| Formula | Symmetry | Functional | Result |
|---|---|---|---|
| PaP2O6F2 | No. 164 | r²SCAN+rVV10 | electron DOS effective mass 9.6 m₀; effective density of states for electrons at room temperature 7.5e+20 per cm³; energy separation to the next conduction band of the same spin 0.00 eV; separation between the spin-up and spin-down conduction band minima 0.31 eV; valence band DOS mass 21 m₀; effective density of states for holes at room temperature 2.4e+21 per cm³ |
| K2NbSi6O15 | P-1 | DFT-HSE06 | maximum magnitude of the atomic-sphere moment μ(Nb) 0.49 Bohr magnetons |
| Nb2Rh4Zn3 | No. 12 | DFT-r2SCAN | L* value 79; CIELAB red-green coordinate a* 1; CIE b* 0.00; metric chroma C*_ab 1 |
| Hf3Cu4Zn2 | No. 12 | DFT-r2SCAN | average Bader volume per Hf atom 14.6 Å^3; average Bader volume per Cu atom 15.7 Å^3; average Bader volume per Zn atom 15.5 Å^3 |
| Na2CeCu2S4 | No. 12 | DFT-r2SCAN | absolute value of the nuclear quadrupole coupling constant of copper 6.37 MHz; highest Cu NQR frequency 3.35 MHz |
| BaCaZn2Si2 | No. 164 | DFT-r2SCAN | resistivity × MFP, worst axis 165 ×10⁻¹⁶ Ω m² |
| Ru2I5Br | No. 38 | r²SCAN+rVV10 | interband imaginary permittivity ε″ at 0.5 eV 2.4; interband imaginary permittivity ε″ at 0.75 eV 2.4; interband imaginary permittivity ε″ at 1 eV 1.5; interband imaginary permittivity ε″ at 1.25 eV 1.8; interband imaginary permittivity ε″ at 1.5 eV 4.4; interband imaginary permittivity ε″ at 2 eV 6.3 |
| KV3F9 | No. 38 | DFT-HSE06 | calculated electronic band gap 0.0 eV |
| Ba6Ag2Zn | Immm | DFT-r2SCAN | E_form -0.1 eV/atom |
| AgZnAl6 | No. 38 | DFT-r2SCAN | unscreened free-electron (Drude) plasma energy 9.88 eV; minimum principal-axis bare plasma energy ħω_p,min 9.11 eV; lowest volume plasmon energy E_p 15.47 eV; LSPR quality factor −ε′/ε″ (λ = 633 nm) 1.3; solar absorptance α_s (opaque) 13 %; T_vis of a 10 nm film 11 % |
| RbCeNbO5 | No. 15 | DFT-HSE06 | calculated minimum direct band gap 3.97 eV; calculated E_g^SOC 3.83 eV; calculated minimum direct band gap with spin-orbit coupling 3.85 eV |
| MoGe | No. 198 | DFT-r2SCAN | optical dielectric constant (real part, 633 nm) 13; optical dielectric constant (imaginary part, 633 nm) 14 |
| fcc scandium dihydride | - | DFT-r2SCAN | L* value 66; CIELAB red-green coordinate a* -2; CIE b* -2; metric chroma C*_ab 2 |
| Nb2SiTe4 | No. 14 | r²SCAN+rVV10 | dE_g/dP -17.3 meV/GPa; calculated volume deformation potential of the band gap a_V 0.53 eV; calculated volume deformation potential of the minimum direct band gap -0.34 eV; bulk modulus 30.5 GPa |
| Zr6NiSn2H10 | P-62c | DFT-r2SCAN | Sn 5p orbital occupancy per atom 2.9; occupied Sn 5p band center relative to the Fermi level -3.11 eV; H 1s orbital occupancy per atom 1.1; occupied H 1s band center relative to the Fermi level -6.62 eV |
| Na2GeIr2S6 | C2/m | DFT-r2SCAN | CBM effective mass 1.70 m₀ |